Calculated properties

1. Sc4NbV3Ir8Sb8 [P-4]: r2SCAN meta-GGA energy of formation -0.84 eV/atom
2. La2B8O15 [P2/c]: r2SCAN meta-GGA net moment 0.00 μB/atom
3. MgCd2In2As2Se2S [Imm2], start: r²SCAN, carriers: electrons: G0W0@r²SCAN electron mass by G0W0, in the lightest direction 0.09 mₑ, electron mass by G0W0, in the heaviest direction 0.12 mₑ, density-of-states mass of the electrons by G0W0 0.11 mₑ, assured density-of-states mass of the electrons by G0W0 0.11 mₑ, complexity factor of the electrons by G0W0 0.9, assured complexity factor of the electrons by G0W0 0.9
4. perovskite samarium scandium oxide: Boltzmann equation in r²SCAN share of the lattice thermal conductivity that is tunnelling between modes at 300 K by the Boltzmann equation in r2SCAN 10.00 %, ratio of the best direction's lattice thermal conductivity to the worst's at 300 K by the Boltzmann equation in r2SCAN 1.19, lattice thermal conductivity in its worst direction at 300 K by the Boltzmann equation in r2SCAN 4.15 W/(m K), mean width of the phonons, as a share of their frequency, at 300 K by the Boltzmann equation in r2SCAN 2.60 %, mean lattice thermal conductivity in r2SCAN at 300 K 4.52 W/(m K)
5. Zn4GeSiS4 [R3m], temperature: 300: HSE06 hybrid DFT lattice thermal conductivity along c at 300 K by the Boltzmann equation in HSE06 22.35 W/(m K)
6. LaSbSiO6 [P2_1/m]: HSE06 hybrid DFT calculated band gap 4.52 eV
7. Mg2Mn(CN2)3 [P-3m1]: HSE06 hybrid DFT calculated band gap 4.13 eV
8. CaHgSi [F-43m]: r²SCAN+rVV10 bulk modulus 53 GPa
9. MgInIrS4 [Imma], temperature: 300, mass of: In, mass: 45.0: Boltzmann equation in PET-MAD, on a structure that the potential relaxed and DFT didn't, with In's mass set to 45 mean lattice thermal conductivity at 300 K by the Boltzmann equation in a learned potential, with one element's mass changed 10.50 W/(m K), lattice thermal conductivity in its best direction at 300 K by the Boltzmann equation in a learned potential, with one element's mass changed 12.24 W/(m K), lattice thermal conductivity in its worst direction at 300 K by the Boltzmann equation in a learned potential, with one element's mass changed 9.15 W/(m K), ratio of the best direction's lattice thermal conductivity to the worst's at 300 K by the Boltzmann equation in a learned potential, with one element's mass changed 1.34, mean lattice thermal conductivity with one isotope of each element at 300 K by the Boltzmann equation in a learned potential, with one element's mass changed 10.56 W/(m K), mean width of the phonons, as a share of their frequency, at 300 K by the Boltzmann equation in a learned potential, with one element's mass changed 1.06 %
10. Ra2YBiO6 [Fm-3m], temperature: 900, bands: hse06, carriers: electrons, doping: 19: strained cells' stresses (r²SCAN) longitudinal modulus, as AMSET was given it 227 GPa
11. TaPtAl [F-43m], temperature: 300, mass of: Al, mass: 32.6: Boltzmann equation in r²SCAN, with Al's mass set to 32.6 share of the lattice thermal conductivity that is tunnelling between modes at 300 K by the Boltzmann equation in r2SCAN, with one element's mass changed 0.21 %, share of the heat-carrying phonons' scattering that is by four-phonon collisions at 300 K by the Boltzmann equation in r2SCAN, with one element's mass changed 3.8 %, free path beyond which half of the heat is carried at 300 K by the Boltzmann equation in r2SCAN, with one element's mass changed 196.8 nm, lattice thermal conductivity along a at 300 K by the Boltzmann equation in r2SCAN, with one element's mass changed 45.37 W/(m K), lattice thermal conductivity along b at 300 K by the Boltzmann equation in r2SCAN, with one element's mass changed 45.37 W/(m K), lattice thermal conductivity along c at 300 K by the Boltzmann equation in r2SCAN, with one element's mass changed 45.37 W/(m K)
12. LaCuO3 [R-3c]: r²SCAN+U energy of formation -2.27 eV/atom
13. BiScSe2 [R-3m]: r²SCAN+rVV10 shear modulus 18 GPa, Young's modulus 49 GPa
14. MgSi10N14 [P2_1/m]: r2SCAN meta-GGA density 3.00 g/cm³, energy above competing phases 78 meV/atom, cohesive energy 5.84 eV/atom
15. cesium metatitanate [Cmce]: r2SCAN meta-GGA energy of formation -2.62 eV/atom
16. aluminium nitride [P4_332]: HSE06, on the structure from r²SCAN electronic permittivity in HSE06 3.38; vs observed: AlN (P63mc): electronic permittivity 4.6